Simulation summary

## amorphous InGaZnO4 of low density (5.53 g/cm³), Zn atom (bonded to 4 O; 3.45 Å from the defect) at an O vacancy (charge 0; the missing O was bonded to 2 In, 1 Ga and 1 Zn; nearest metals Ga at 1.4 Å, Zn at 1.6 Å, In at 2.5 Å, In at 2.9 Å and Ga at 3.1 Å)
r2SCAN results
remark: such values missed their lab check; a learned potential made the glass; the sign means little, as η is near 1
C_Q (e²qQ/h) of ⁶⁷Zn: 20.2 MHz
quadrupolar asymmetry: 0.91